First-principles data

DFT (r2SCAN) predicts that In on Hf's site next to Sn on Hf's site in monoclinic HfO2 (space group P21/c) (charge -1) has a Bader effective charge of an individual O atom at a distance of 3.5 Å from the defect center of -1.29 e, a Bader effective charge of an individual O atom at a distance of 3.6 Å from the defect center of -1.28 e, a q_Bader(Hf) averaged over 2 atoms 4.0 Å from the defect center of 2.64 e, a Bader effective charge of an individual Hf atom at a distance of 4.7 Å from the defect center of 2.64 e and a Bader effective charge of an individual Hf atom at a distance of 5.1 Å from the defect center of 2.63 e.